We ran GGA-PBEsol on rock salt Al0.83Sc0.17N with Gd on 4.17% of the cation sites (stress-free, one quasi-random Al38Sc8Gd2N48 cell) (remark: the same calculation in r2SCAN+rVV10 missed its lab check) and found that its energy difference from the wurtzite phase, E − E_wurtzite is 178.3 meV per formula unit. When interstitial O in the Σ9 (221)[1-10] symmetric tilt GB of CsCl-structure RuAl (one solute atom per 0.80 nm²) is calculated with RPBE (remark: not checked against measurements), the solute-induced change in the work of separation per solute atom in the Rice-Wang model, lowest-energy site on either fracture surface (negative = embrittling) is -1.07 eV. When the reaction Al(C2H5)2(hfac)* → Al(C2H5)(hfac)* + C2H5* on Al-terminated θ-CuAl2(001) (hfac: hexafluoroacetylacetonate) is calculated with RPBE//rev-vdW-DF2 (remark: this method puts whole depositions too far uphill), the surface reaction energy ΔE, each adsorbate in its own cell is -0.56 eV. We ran GGA-PBEsol on a stack of monoclinic HfO2(010) between W(110) electrodes (remark: one small model of the interface) and found that its areal density of electrons transferred to the electrode (Bader) is -1.76 per nm². We ran r²SCAN+rVV10//rev-vdW-DF2 on the sublimation 1/3 Al3(NMe2)3H6(s) → AlC2H8N(g) (molecular crystal, space group P21/c, 4 formula units per primitive cell) (remark: the same calculation in rev-vdW-DF2 missed its lab check on differences between like compounds) and found that its static sublimation energy without vibrational contributions is 167.6 kJ mol⁻¹ and its heat of sublimation at 298 K is 160.8 kJ mol⁻¹. We ran GGA-PBEsol on Ti on W's site at the 1/2⟨111⟩ 71° mixed dislocation in W [Im-3m] (Burgers vector 1/2⟨111⟩, line along ⟨111⟩, glide plane (110), one defect per 8.2 Å of line) (remark: the same calculation in r2SCAN missed its lab check) and found that its defect–dislocation binding energy, positive for attraction is 0.11 eV. When SiMe3(NHSiMe3) adsorbed on β-Si3N4(0001) with 6.0 OH and 6.0 NH per nm² (coverage 0.67 per nm², intact) is calculated with rev-vdW-DF2//r²SCAN+rVV10 (remark: not checked against measurements; the surface is metastable, as it has a lower form), the adsorption energy, defined as E(adsorbate/surface) − E(surface) − E(free adsorbate) is -0.77 eV. We ran rev-vdW-DF2 on the reaction acac* → CH3C(CH)O* + CH3CO* on Ir(211) (acac: acetylacetonate) (remark: not checked against measurements) and found that its surface reaction energy ΔE, each adsorbate in its own cell is -0.55 eV. We ran harmonic transition-state theory on RPBE//rev-vdW-DF2 on the reaction C2H2* → 2 CH* on Rh(111) precovered with 3.0 CHC per nm² (1.01 nm² cell) and found that its log10 k_fwd (s⁻¹) at 200 °C is 3.6, its log10 k_fwd (s⁻¹) at 300 °C is 5.2, its log10 k_fwd (s⁻¹) at 400 °C is 6.4 and its log10(k_rev/s⁻¹) at 300 °C, per site at unit coverages is -0.3. When interstitial Ru in InAl7N8 [Cm] (an ordered alloy, with chemical potentials relative to the elements of -0.97 eV for Ru) is calculated with r²SCAN with HSE06 band edges (remark: a lower state may be missing; the defect may not keep this charge in a larger cell; not converged with the cell's size; not checked against measurements), the formation energy in the -3 charge state with the Fermi level at the valence band maximum is 22.45 eV. When a homonuclear pair of neutral rhodium atoms in isolation (lowest electronic state found, spin-unrestricted) is calculated with scalar-relativistic r²SCAN, the number of excess majority-spin electrons at a distance of 1.5 Å is 2, the number of excess majority-spin electrons at a distance of 1.6 Å is 2, the number of excess majority-spin electrons at a distance of 1.8 Å is 2, the number of excess majority-spin electrons at a distance of 2 Å is 4 and the number of excess majority-spin electrons at a distance of 2.2 Å is 4. We ran r²SCAN-D4/SMD//B3LYP-D4 on the aqueous cleavage of the Si-N bond of Si(OSi(OH)3)(OH)2-NHSiH3 (a cluster model of nitride with silica on it) by F⁻ (3 further explicit waters, etchant at 1 mol/L, associative path) (remark: this method missed its lab check; the change with temperature is unreliable; ωB97M-V's Si-N barriers are far below those from measured etch rates) and found that its decadic logarithm of the Eyring–Polanyi rate per bond in s⁻¹ at 80 °C with etchant at 1 mol dm⁻³ is 5.7. When nickel at an interstitial site in α-germanium telluride is calculated with DD-RSH-CAM (remark: a lower state may be missing; spin-orbit coupling matters here, and is left out; less sure for a partly filled d or f shell; a charge may not be stable; this method missed its lab check), the E(2+/+) - E_VBM is 0.18 eV and the E_CBM - E(2+/+) is 0.36 eV. We ran PBE0-D3(BJ) on the gas-phase reaction TeCl(NHtBu) → TeCl + NHtBu and found that its Te-N internuclear distance to the outgoing ligand in the undissociated reactant is 1.961 Å, its overall Wiberg-Mayer bond order between the leaving ligand and the rest of the complex is 1.04, its inverse compliance constant of the breaking bond is 317 N/m, its atoms-in-molecules (AIM) charge on the leaving ligand in the reactant is -0.38 e and its vertical electronic dissociation energy (unrelaxed fragments) is 265 kJ mol⁻¹. When the reaction H* + H* → H2(g) (recombinative desorption) at two neighbouring top atoms (Ga-H and Ga-H) on H-covered GaN(0001), strained by −1.5% in its plane (H on three top atoms in four, 1.02 nm² cell) is calculated with ωB97M-V//r²SCAN+rVV10 (remark: not checked against measurements), the reaction energy with products at infinite separation is 2.72 eV, the ΔE_rxn (adsorbed products, before desorption) is 2.46 eV and the product desorption energy is 0.26 eV. We ran rev-vdW-DF2 with HSE06 band edges on phosphorus at an interstitial site in corundum-type gallium oxide (with the pure elements as reservoirs) (remark: a lower state may be missing; an unsure finite-size correction; not checked against measurements) and found that its defect formation energy with EF halfway between the VBM and CBM is 1.00 eV and its favored charge state for the Fermi level at the gap center is 3 e. We ran r²SCAN on the oxygen vacancy neighboring a substitutional nitrogen impurity at the oxygen site in monoclinic hafnium oxide (charge +3, at a 3-fold site of O, C1 symmetry) and found that its length of the defect's N-O bond is 1.525 Å and its net integrated spin magnetization is 0 μB. We ran rev-vdW-DF2 on adsorbed Ni(CH₃CH(CH₂)NC(CH₃)NCH(CH₃)CH₃) on NiAl(110) with mixed Al/Ni termination and found that its sum of net atomic Bader charges over the adsorbate is -1.53 e, its ΔΦ_ads at an area of 1.64 nm² per adsorbate is -1.02 eV and its upper end of the adsorbate's harmonic vibrational spectrum is 3099 cm-1. We ran PW6B95-D3(BJ)//ωB97X-D3(BJ) on the gas-phase oxidative addition Rh(MeCp) + H2O → RhH(MeCp)(OH) (remark: the same calculation in ωB97M-V missed its lab check on activation energies) and found that its activation enthalpy at 298 K relative to the separated reactants on the singlet surface is 26.1 kJ mol⁻¹. We ran r²SCAN+rVV10 on a full inhibitor layer of methanesulfonic acid (bound by MeSO3H → CH3SO3* + ½ H2) on clean TiN (100) facet (1.78 nm² cell, 5.6 molecules per nm²) and found that its widest opening diameter with the most weakly bound molecule removed is 3.0 Å, its projected vdW area of the molecules per unit surface area, overlaps counted once is 1, its diameter of the largest gap in the layer is 0.0 Å and its mean h_top of the molecules, measured from the surface is 4.5 Å. When pyrite-type osmium dioxide (r2SCAN structure) is calculated with HSE06 + Boltzmann transport with a constant mean free path (remark: the same calculation in r2SCAN missed its lab check), the ordinary low-field Hall coefficient RH at 295 K (negative for electrons) is 7.08 ×10⁻¹⁰ m³/C. We ran ωB97M-V//ωB97X-D3(BJ) on the gas-phase dissociative ionization e⁻ + In(CH2Ph)Cl2 → InCl2⁺ + CH2Ph + 2 e⁻ (remark: not checked against measurements) and found that its 0 K thermochemical threshold energy is 10.27 eV. When cubic zinc-blende AlN with 4.17% of the cations substituted by In (stress-free, one quasi-random Al46In2N48 cell) is calculated with GGA-PBEsol (remark: not checked against measurements), the a-axis lattice parameter is 4.401 Å. We ran ωB97M-V on the gas-phase reaction AlCl3 + H2S → AlCl2(SH) + HCl (remark: not checked against measurements; the saddle lies below the separated products; the barrier from the reactants' complex may be much higher) and found that its Δ‡H (one step, 298 K, from separated reactants) is 14.4 kJ mol⁻¹, its single-step activation free energy from separated reactants at 298 K and 1 bar is 56 kJ mol⁻¹, its single-step activation free energy from separated reactants at 500 K and 1 bar is 85 kJ mol⁻¹, its single-step activation free energy from separated reactants at 700 K and 1 bar is 114 kJ mol⁻¹ and its activation entropy at 298 K and 1 bar for a single step, relative to separated reactants is -140 J/(mol K). We ran PBE0-D3(BJ)/SMD//B3LYP-D4 on Si nitride Si-N bond cleavage by HF + H₃O⁺ (Si(NH₂)(OH)₂-NH₂ cluster, water as solvent) (3 further explicit waters, etchant at 1 mol/L, its parts already together, associative path) (remark: this method missed its lab check; ωB97M-V's Si-N barriers are far below those from measured etch rates) and found that its Gibbs free energy barrier at 25 °C (largest rise from the reactants or any preceding minimum) is 48.4 kJ mol⁻¹ and its log10 of the reaction rate per bond in 1/s from the Eyring equation at 25 °C with the preassociated etchant complex at 1 M is 4.3. We ran PBE0-D3(BJ)/SMD//B3LYP-D4 with no outer waters on the aqueous conversion of [Zn(C2O4)2(H2O)]²⁻ (trigonal bipyramidal, singlet, ligand bound by 4 carboxyl O) to [Zn(C2O4)2]²⁻ (tetrahedral, singlet, ligand bound by 4 carboxyl O) (balanced by liquid water; ligand, in any protonation state: oxalate) (remark: not checked against measurements) and found that its standard Gibbs energy difference (products − reactants) at 25 °C is 7.9 kJ mol⁻¹. We ran r²SCAN on r²SCAN+rVV10 geometries on a Cl atom (bonded to Al; one of 5 alike) of intact adsorbed Al2Cl6 on (101) surface of α-cristobalite SiO₂ with a single-silanol density of 4.9 nm⁻² (coverage 0.61 per nm²) (remark: partly dissociated, with a bond stretched by over 18%; at best metastable, as a reacted form is lower) and found that its ground-state Bader charge of Cl is -0.78 e, its Bader charge on core-ionised Cl, counting the hole's positive charge is 0.05 e, its adsorbate Bader electron gain in the core-hole state (overstates charge transfer) is 0.06 and its highest minus lowest initial-state Cl 2p3/2 core-level shift (CLS) among like atoms is 0.55 eV. We ran CCSD(T)//PBE0-D3(BJ) on the gas-phase reaction SiH3(NMe2) + HF → SiH3F + HNMe2 (remark: not checked against measurements) and found that its ΔH_298K for the reaction is -76.6 kJ mol⁻¹. When a substitutional platinum impurity at the zinc site in indium gallium zinc oxide (ZnInGaO₄) [No. 160] is calculated with r²SCAN with HSE06 band edges (remark: a further charge may be stable), the highest stable defect charge state is 3 e and the minimum stable charge q_min is 0.00 e. When the gas-phase dissociative ionization e⁻ + Ni(dmap)2 → Ni(dmap) + dmap⁺ (rearranged) + 2 e⁻ (dmap: 1-dimethylamino-2-propoxo) is calculated with r²SCAN-D4//ωB97X-D3(BJ) (remark: not checked against measurements), the 0 K thermochemical threshold energy is 9.65 eV. We ran ωB97M(2)//PBE0-D3(BJ) on the gas-phase reaction Mo(CO)3 → Mo(CO)2 + CO (remark: this method missed its lab check) and found that its bond strength as the dissociation enthalpy at T = 298 K is 254.8 kJ mol⁻¹. We ran ωB97M-V//ωB97X-D3(BJ) on gaseous GaMe2(NHMe) (name: dimethyl(methylamido)gallium) and found that its N 2p contribution to the orbital from which the electron is removed in vertical ionisation is 78 %, its H 1s contribution to the orbital from which the electron is removed in vertical ionisation is 11 %, its Ga 4p contribution to the orbital from which the electron is removed in vertical ionisation is 6 % and its root-mean-square orbital radius r_rms of the electron removed by vertical ionization is 1.4 Å.